Calculated properties

According to TASK on r2SCAN geometries, GaAs (F-43m) with S on 3.12% of the As sites (6.9×10²⁰ cm⁻³) (periodic array of neutral dopants, at the undoped r2SCAN lattice, no spin-orbit coupling) (remark: the same calculation in HSE06 missed its lab check) has an optical bandgap increase with EF raised rigidly in the undoped host bands to give the same electron count of 0.728 eV, a Drude effective mass of the dopant-free host with as many conduction electrons, modelled with rigid bands of 0.209 m_e and a rigid-band unscreened plasma energy of the pristine host at equal electron density of 2.13 eV.

At the TASK on r2SCAN geometries level, F-43m InAs containing 5.6×10²⁰ cm⁻³ of Te_As defects (3.12% of As sites) (periodic impurity array (q = 0), undoped r2SCAN+rVV10 latt. params., w/o SOC) (remark: the same calculation in HSE06 missed its lab check; the sampled k-points may miss some valleys) shows an increase in the optical gap ΔEg,opt (undoped host, equal electron density in jellium) of 1.363 eV, an optical effective mass of the undoped host with the same number of electrons added in a jellium background of 0.261 m_e and a bare free-carrier plasmon energy of the impurity-free host with the same number of added electrons in jellium of 1.71 eV.

According to TASK on r2SCAN geometries, Si-substituted GaAs (F-43m, As-site dopant fraction 6.25%, dopant concentration 1.4×10²¹ cm⁻³) (periodic neutral impurities, r2SCAN lattice of the undoped host, spin-orbit coupling neglected) (remark: the same calculation in HSE06 missed its lab check) has an absorption-edge blueshift of 0.629 eV, a hole optical effective mass of 0.415 m_e and an unscreened plasma energy ħω_p of 2.13 eV.

According to r2SCAN, InP (F-43m) with Cd on 1.56% of the In sites (3.1×10²⁰ cm⁻³) (periodic array of neutral dopants, at the undoped r2SCAN+rVV10 lattice, no spin-orbit coupling) (remark: the same calculation in HSE06 missed its lab check) has a band-filling shift of the absorption edge for as many holes in the rigid bands of the dopant-free host of 0.214 eV, a rigid-band optical mass of the undoped host at the same hole density of 0.496 m_e and an unscreened intraband plasma energy ħω_p of the dopant-free host with the Fermi level rigidly shifted to the same hole density of 0.923 eV.

According to r2SCAN, F-43m InP containing 6.1×10²⁰ cm⁻³ of Be_In defects (3.12% of In sites) (periodic impurity array (q = 0), undoped r2SCAN+rVV10 latt. params., w/o SOC) (remark: the same calculation in HSE06 missed its lab check) has an absorption-edge blueshift of 0.329 eV, a hole optical effective mass of 0.527 m_e and an unscreened plasma energy ħω_p of 1.27 eV.

At the TASK on r2SCAN geometries level, β-Ga2O3 (C2/m) with substitutional Ge_Ga at a concentration of 1.6×10²¹ cm⁻³ (4.17% of Ga sites) (ordered array of neutral impurities, 4 nearest-neighbor O, pure host's r2SCAN lattice, local symmetry Cs, spin-orbit coupling neglected) (remark: the same calculation in HSE06 missed its lab check; another form is close in energy, and other methods may prefer it) shows an optical bandgap increase with EF raised rigidly in the undoped host bands to give the same electron count of 1.293 eV, a Drude effective mass of the dopant-free host with as many conduction electrons, modelled with rigid bands of 0.492 m_e and a rigid-band unscreened plasma energy of the pristine host at equal electron density of 2.11 eV.

According to r2SCAN, β-Ga2O3 (C2/m) with substitutional F_O at a concentration of 1.6×10²¹ cm⁻³ (2.78% of O sites) (ordered array of neutral impurities, 3 nearest-neighbor Ga of which 1 tetrahedral, pure host's r2SCAN lattice, local symmetry Cs, spin-orbit coupling neglected) (remark: the same calculation in HSE06 missed its lab check; another form is close in energy, and other methods may prefer it) has an optical bandgap increase with EF raised rigidly in the undoped host bands to give the same electron count of 1.370 eV, a Drude effective mass of the dopant-free host with as many conduction electrons, modelled with rigid bands of 0.485 m_e and a rigid-band unscreened plasma energy of the pristine host at equal electron density of 2.12 eV.

At the LAK on r2SCAN geometries level, R3m InGaZnO4 with 6.25% of the O atoms replaced by F (3.1×10²¹ cm⁻³) (crystal with Ga and Zn in separate layers, periodic array of neutral dopants, site beside 1 Ga and 3 Zn, at the undoped r2SCAN lattice, site symmetry 3m, no spin-orbit coupling) (remark: the same calculation in HSE06 missed its lab check; another form is close in energy, and other methods may prefer it) shows an optical bandgap increase with EF raised rigidly in the undoped host bands to give the same electron count of 1.960 eV, a Drude effective mass of the dopant-free host with as many conduction electrons, modelled with rigid bands of 0.646 m_e and a rigid-band unscreened plasma energy of the pristine host at equal electron density of 2.56 eV.